compound, space group, method, remark, excess enthalpy over a mechanical mixture of I41/a YNbO4 and I41/a ScNbO4 [meV per atom]
YScNb2O8, #82, HSE06, doubtful: it includes the strain energy of another functional's geometry, 14.48